Calculated properties

MEAM (force field) predicts that tetragonal CrNi₈ in I4/mmm, #139 has a bulk modulus B0 of 186 GPa.
PET-OMat-S (machine-learned potential) predicts that cubic Mn₆PtPd in Fm3̄m, #225 has a bulk modulus B0 of 60 GPa.
PET-OMat-S (machine-learned potential) gives hexagonal Ti₃ZrBi₂P₂ in P6̄m2, #187 (P3m1 chemical order, 23% hetero-pairs) a bulk modulus B0 of 101 GPa.
r2SCAN predicts that Hf4Ru5Zn in P4/mmm has a bulk modulus B0 of 207 GPa.
rVV10 predicts that triclinic C₁₂H₈N₂S₄ in P1̄, #2 has a bulk modulus B0 of 19 GPa.
PET-OMat-S (machine-learned potential) gives trigonal CsHgScCl₆ in P312, #149 a bulk modulus B0 of 14 GPa.
PET-OMAD-S (machine-learned potential) gives orthorhombic ordered Ga₀.₆₂₅Al₀.₃₇₅P in Amm2, #38 a bulk modulus B0 of 80 GPa.
r2SCAN gives trigonal CaZrWO₆ in P312, #149 a bulk modulus B0 of 110 GPa.
MACE-MPA-0 (machine-learned potential) predicts that rhombohedral Al₆BAs₇ in R3m, #160 has a bulk modulus B0 of 83 GPa.
PET-OMat-S (machine-learned potential) predicts that tetragonal Ag₂ScTlS₄ in I4̄, #82 has a bulk modulus B0 of 51 GPa.
MACE-MPA-0 (machine-learned potential) predicts that monoclinic Cu₂GeSe₃ in Cm, #8 has a bulk modulus B0 of 52 GPa.
PBEsol gives tetragonal Mn₂SiSe₄ in I4̄2m, #121 a bulk modulus B0 of 30 GPa.
PET-OMat-S (machine-learned potential) predicts that C in Fd-3m has a bulk modulus B0 of 424 GPa. In experiments on it, the bulk modulus is 443 GPa (diamond).
r2SCAN gives MoCu3Se4 in P-43m a bulk modulus B0 of 36 GPa.
PET-MAD-S 1.6 (machine-learned potential) gives orthorhombic Si₄CN₃ in Cmmm, #65 a bulk modulus B0 of 219 GPa.
MACE-MPA-0 (machine-learned potential) gives triclinic Li₇Nb₁₂S₂₄ in P1̄, #2 a bulk modulus B0 of 57 GPa.